Calculated properties

Calculations on Ge2Se (Cmmm, #65) with hybrid DFT (HSE06) yield a calculated smallest valence-to-conduction band separation at the same k-point of 0.24 eV, a mass per unit volume of 4.67 g/cm^3 and an E_hull (compound itself excluded from the hull) of 41 meV atom⁻¹.
Calculations on Ni3InGa2 (P6/mmm) (compare: mixture) with DFT-PBEsol yield a GGA-PBEsol atomic volume of 14.63 Å3/atom and an E_f (PBEsol) of -0.361 eV per atom.
With DFT (r2SCAN), we obtain for Hf2B2N (R-3m, #166) a rigidity modulus of 214 GPa and a modulus of elasticity of 507 GPa.
With hybrid DFT (HSE06), we obtain for monazite-type CaSO4 (P2_1/c, #14) a calculated band gap of 8.02 eV.
Calculations on Pd3Na2B (P6/mmm, #191) with DFT (LDA) yield a rigidity modulus of 24 GPa and a modulus of elasticity of 65 GPa.
Calculations on CuBaPH (P4/nmm, #129) with r²SCAN+rVV10 yield a magnetization M of 0.00 μB/atom.
Calculations on the (310) surface of Na2Mg2Al(PO4)3 (C2) with DFT (r2SCAN) yield a surface energy per unit area of 0.73 J/m2.
Calculations on Mn2SmO5 mullite with r²SCAN+U (remark: 4f moments left out) yield a magnetization M of 0.00 μB/atom.